First-principles data

WC gives an Y dopant on a Sc site (YSc) in scandium titanium niobium germanide Sc2TiNbGe2 [No. 115] (site fraction 1/8) (remark: doubtful: it includes the strain energy of another functional's geometry) a substitution energy E_sub of 0.16 eV. BEEF-vdW predicts that a Ru dopant on a Ge site (RuGe) in In2Ge2O7 [No. 227] (site fraction 1/8) (remark: doubtful: it includes the strain energy of another functional's geometry) has a substitution energy E_sub of 2.29 eV.